1. Ba2SrAg6 (P6/mmm): DFT-PBEsol elastic constant C33 37.90 GPa, elastic constant C44 20.08 GPa, Poisson's ratio (Hill average) 0.313
2. ZrTi2MoGe2 (P4mm): DFT-r2SCAN elastic constant C33 302.1 GPa, elastic constant C44 67.66 GPa, Poisson's ratio (Hill average) 0.304, longitudinal speed of sound in a polycrystal 5.900 km/s, transverse speed of sound in a polycrystal 3.129 km/s, elastic Debye temperature 407.8 K
3. B5N2P2As (I-4m2): DFT-PBEsol elastic constant C33 432.6 GPa, elastic constant C44 200.2 GPa, Poisson's ratio (Hill average) 0.161, Vickers hardness (empirical estimate) 27.21 GPa
4. Ca4Cu (P-421c): DFT-HSE06 elastic constant C33 35.70 GPa, elastic constant C44 2.03 GPa, Poisson's ratio (Hill average) 0.361
5. Ni2ZnAl2 (P4/mbm): HSE12s elastic constant C33 212.7 GPa, elastic constant C44 97.91 GPa, Poisson's ratio (Hill average) 0.255
6. Ti3Ta3GeSi2 (P-62m): DFT-PBEsol elastic constant C33 258.3 GPa, elastic constant C44 115.7 GPa, highest zone-centre vibration of the computed cell 426.2 cm⁻¹, Poisson's ratio (Hill average) 0.287, longitudinal speed of sound in a polycrystal 5.684 km/s, transverse speed of sound in a polycrystal 3.106 km/s
7. Zr6Al2P (P-62m): DFT-r2SCAN elastic constant C33 159.0 GPa, elastic constant C44 78.43 GPa, Poisson's ratio (Hill average) 0.284, longitudinal speed of sound in a polycrystal 5.912 km/s, transverse speed of sound in a polycrystal 3.249 km/s, elastic Debye temperature 394.2 K
8. Mg2AgGaSe4 (I-42m): DFT-HSE06 elastic constant C33 62.04 GPa, elastic constant C44 24.97 GPa, Poisson's ratio (Hill average) 0.342, longitudinal speed of sound in a polycrystal 4.154 km/s, transverse speed of sound in a polycrystal 2.035 km/s, elastic Debye temperature 230.4 K
9. RhBiS2 (R-3m): HISS elastic constant C33 244.5 GPa, elastic constant C44 9.41 GPa, Poisson's ratio (Hill average) 0.376
10. SrPt3Ga4 (P4/mmm): HISS elastic constant C33 140.6 GPa, elastic constant C44 26.03 GPa, Poisson's ratio (Hill average) 0.398
11. Pd7CuAs2 (I4/mmm): DFT-PBEsol elastic constant C33 207.1 GPa, elastic constant C44 64.76 GPa, Poisson's ratio (Hill average) 0.367, longitudinal speed of sound in a polycrystal 4.792 km/s, transverse speed of sound in a polycrystal 2.194 km/s, elastic Debye temperature 296.3 K
12. Ti5AuIn4 (P4/mmm): DFT-PBEsol elastic constant C33 167.8 GPa, elastic constant C44 91.00 GPa, Poisson's ratio (Hill average) 0.282, longitudinal speed of sound in a polycrystal 4.876 km/s, transverse speed of sound in a polycrystal 2.688 km/s, elastic Debye temperature 340.5 K
13. Al2SiSe (I-42d): DFT-r2SCAN elastic constant C33 103.2 GPa, elastic constant C44 45.75 GPa, Poisson's ratio (Hill average) 0.268, longitudinal speed of sound in a polycrystal 6.319 km/s, transverse speed of sound in a polycrystal 3.560 km/s, elastic Debye temperature 412.5 K
14. Pt8In (I4/mmm): DFT-r2SCAN elastic constant C33 310.9 GPa, elastic constant C44 81.79 GPa, Poisson's ratio (Hill average) 0.377, longitudinal speed of sound in a polycrystal 4.129 km/s, transverse speed of sound in a polycrystal 1.835 km/s, elastic Debye temperature 246.4 K
15. Y3Ru2Ni (P4/mmm): DFT-PBEsol elastic constant C33 191.7 GPa, elastic constant C44 39.27 GPa, Poisson's ratio (Hill average) 0.311, longitudinal speed of sound in a polycrystal 4.791 km/s, transverse speed of sound in a polycrystal 2.510 km/s, elastic Debye temperature 314.4 K
16. Zr6GeSb2 (P-62m): DFT-PBEsol elastic constant C33 186.4 GPa, elastic constant C44 70.23 GPa, Poisson's ratio (Hill average) 0.286, longitudinal speed of sound in a polycrystal 5.286 km/s, transverse speed of sound in a polycrystal 2.893 km/s, elastic Debye temperature 346.7 K